Computed values

Task: estimate the r2SCAN ΔSCF on r2SCAN+rVV10 geometries result for a surface Hf atom (bonded to 6 O, and to Cl of the adsorbate; 1.1 Å below the adsorbate-free surface's top heavy atom) beside the adsorbed product of the step O-H* + Si2Cl6 → O-Si(SiCl3)Cl2* + HCl (SiCl3 = trichlorosilyl) on hydroxylated m-HfO2(001) at a bridging OH coverage of 7.6 nm⁻² (at a coverage of 0.95/nm²) (remark: its lab check passed, but had no case like this; the product may have lower forms; less sure for a transition metal in a compound).
Answer: Hf 4f7/2 relative binding energy (substrate line set to zero) -0.11 eV, Hf 4f7/2 initial-state shift vs. the substrate line -0.23 eV and final-state relaxation term in BE(Hf 4f7/2) − BE(substrate Hf 4f7/2) 0.12 eV